Calculated properties

When Al6AgCuNi4 (space group C2/m, monoclinic) is calculated with r²SCAN, the formation enthalpy is -0.46 eV/atom.

When Ga4As3P (space group P-43m, cubic) is calculated with PET-OMAD-S (machine-learned potential), the average κL at room temperature is 27.20 W/m-K and the isotropic average of the lattice thermal conductivity tensor at room temperature in the absence of isotopic disorder is 27.61 W/m-K.

We ran HSE06+D3(BJ) on WNbSSe3 (space group P3m1, trigonal) (under an applied pressure of 4 GPa) and found that its calculated band gap is 0.00 eV.

We ran PET-OMat-S (machine-learned potential) on Sn2AgNi2Pd (space group Cmmm, orthorhombic) (biaxial ε∥ = +2.4%, (100) plane) and found that its E_strained − E_unstrained is 9.392 meV/atom and its ⟨σ∥⟩ (tension positive) is 3.493 GPa.